Task: estimate the DFT-HSE06 result for Be at the Si position in α-quartz SiO2 (net spin moment: 0 μB for charge 0, 1 μB for charge -1) (remark: the spin is unsure).
Answer: mass-weighted displacement ΔQ between charge states 0 and -1 6.62 amu^½ Å and maximum atomic displacement between charge states 0 and -1 0.72 Å

Task: estimate the DD-r2SCAN result for an interstitial Ru atom in monoclinic HfO2 in P21/c (net spin moment: 2 μB for charge +4, 1 μB for charge +3) (remark: an unsure charge correction).
Answer: mass-weighted displacement ΔQ between charge states +4 and +3 2.23 amu^½ Å and maximum atomic displacement between charge states +4 and +3 0.12 Å

Q: What does DFT-HSE06 give for B at the Si position in 4H-SiC (hexagonal Si site, spin moment 1 μB in charge state 0 and 0 μB in charge state -1)?
A: The mass-weighted displacement ΔQ between charge states 0 and -1 is 1.82 amu^½ Å and the maximum atomic displacement between charge states 0 and -1 is 0.36 Å.

Task: estimate the DD-r2SCAN result for a complex of a Zn substitutional and an interstitial Li atom in Si (net spin moment: 1 μB for charge 0, 0 μB for charge -1).
Answer: mass-weighted displacement ΔQ between charge states 0 and -1 1.16 amu^½ Å and maximum atomic displacement between charge states 0 and -1 0.08 Å

Task: estimate the DD-r2SCAN result for Ge at the N position in GaN (net magnetization 0 μB (q = +5), 1 μB (q = +4), metastable geometry for q = +5) (remark: it has rearranged away from the named sites; the same atoms are lower as another defect; one charge is never the lowest (negative U); an unsure charge correction).
Answer: mass-weighted displacement ΔQ between charge states +5 and +4 2.43 amu^½ Å and maximum atomic displacement between charge states +5 and +4 0.17 Å

Q: What does HISS give for As on Si's site in beta-Si3N4 in P63/m (net spin 1 μB at charge 0 and 0 μB at charge -1, in a metastable form at charge -1) (remark: one charge is never the lowest (negative U))?
A: The mass-weighted displacement ΔQ between charge states 0 and -1 is 3.40 amu^½ Å and the maximum atomic displacement between charge states 0 and -1 is 0.65 Å.